formula	space group	system	method	formation energy [eV/atom]
CsBiSn2O6	P4/mmm	-	DFT-PBE	-1.35
KSn2SbTe4	P2/m	nonmagnetic calculation	r2SCAN+rVV10	-0.38
Os2Pt	P-3m1	-	DFT-r2SCAN	0.01
NaLaS2	P63/mmc	-	DFT-r2SCAN	-2.10
Li2NiF4 (lithium tetrafluoronickelate(II))	Cmmm	-	r2SCAN+U	-2.75
SiHCl	Pnma	-	r2SCAN+rVV10	-0.55
TiPd3In2	P-3m1	-	DFT-r2SCAN	-0.60
Ruddlesden–Popper Li2SrNb2O7	Cmcm	-	DFT-HSE06	-2.77
RbZnF3 (rubidium zinc fluoride)	P6_3/mmc	-	DFT-r2SCAN	-2.75
Sc2NbAlC	P4/mmm	-	r2SCAN+rVV10	-0.54
TlBiSeF2	P3m1	-	r2SCAN+rVV10	-1.59
CaTi2N3	P-3m1	-	DFT-r2SCAN	-1.71
Mg4Pt3	P4/mmm	-	DFT-r2SCAN	-0.79
Nb3Cr3C	Fd-3m	-	DFT-r2SCAN	-0.11
CsRbLi6S4	Cm	-	r2SCAN+rVV10	-1.42
Y3AsS2	Immm	-	DFT-PBEsol	-1.98